First-principles data

## SrPd₂As₂ (P4/mmm, no. 123)
r2SCAN+rVV10 results
electric field gradient V_zz at the As site: 16.83 10²¹ V/m²
As quadrupolar asymmetry parameter η_Q: 0.00
⁷⁵As NQR frequency: 63.3 MHz
⁷⁵As quadrupole coupling constant: 126.6 MHz

## Sb₂As₂O₃Cl₆ (P-4, no. 81)
r2SCAN+rVV10 results
electric field gradient V_zz at the As site: -28.91 10²¹ V/m²
As quadrupolar asymmetry parameter η_Q: 0.05
⁷⁵As NQR frequency: 108.7 MHz
⁷⁵As quadrupole coupling constant: 217.4 MHz

## SrPdAs₂ (Pmmm, no. 47)
r2SCAN+rVV10 results
electric field gradient V_zz at the As site: 19.19 10²¹ V/m²
As quadrupolar asymmetry parameter η_Q: 0.12
⁷⁵As NQR frequency: 72.3 MHz
⁷⁵As quadrupole coupling constant: 144.3 MHz

## RhAsS (Pca2₁, no. 29)
r2SCAN+rVV10 results
electric field gradient V_zz at the As site: 24.53 10²¹ V/m²
As quadrupolar asymmetry parameter η_Q: 0.04
⁷⁵As NQR frequency: 92.27 MHz
⁷⁵As quadrupole coupling constant: 184.48 MHz

## Rb₂SnAs₂ (Ibam, no. 72), element: As
GGA-PBE results
electric field gradient V_zz at the As site: -21.04 10²¹ V/m²
As quadrupolar asymmetry parameter η_Q: 0.61
⁷⁵As quadrupole coupling constant: 158.22 MHz
⁷⁵As NQR frequency: 83.89 MHz

## PdAsSe (P213)
r2SCAN+rVV10 results
electric field gradient V_zz at the As site: 15.30 10²¹ V/m²
As quadrupolar asymmetry parameter η_Q: 0.00
⁷⁵As NQR frequency: 57.5 MHz
⁷⁵As quadrupole coupling constant: 115.1 MHz